TaFeGe (space group Pnma), (010) surface, 7.6 Å film / GGA-PBEsol / WF 4.67 eV
MgAg3In3, (0001)-oriented slab, about 11 Å thick, orientation given in the ordered crystal's axes, with tin in place of the outermost indium / r²SCAN / WF 4.64 eV
CoNi2Te2(010) surface (space group Ibam, No. 72), 10.4 Å thick layer / GGA-PBEsol / WF 4.33 eV
Pt2AuZn7(11-20) surface (space group P3m1, No. 156), 6.4 Å thick layer / vdW-DF3-opt1 / WF 4.72 eV
Ti4Ru5Ga (space group P4/mmm), (110) surface, 4.3 Å film / r²SCAN / WF 4.53 eV
Hf2MnRh(110) surface (space group P4/mmm, No. 123), 4.5 Å thick layer / r²SCAN (remark: doubtful) / WF 4.00 eV
rammelsbergite (NiAs2), (100)-oriented surface, 7.1 Å thick layer / DFT-LDA / WF 5.08 eV
Y2IrNiAl(100) surface (space group Imm2, No. 44), 6.2 Å thick layer / GGA-PBEsol / WF 3.47 eV
Hf5NbFe4 (space group P4/mmm), (101) surface, 12.2 Å film / GGA-PBEsol / WF 3.99 eV
SrRh2Sn2(100) surface (space group I4/mmm, No. 139), 8.8 Å thick layer / rev-vdW-DF2 / WF 3.98 eV
LaYRuCu, (110)-oriented slab, roughly 7 Å in thickness, outermost Cu sites occupied by Ni / GGA-PBEsol / WF 3.28 eV
VPtSe4, W_V in a sheet, 1/6 substitution / GAM (remark: doubtful) / WF 4.61 eV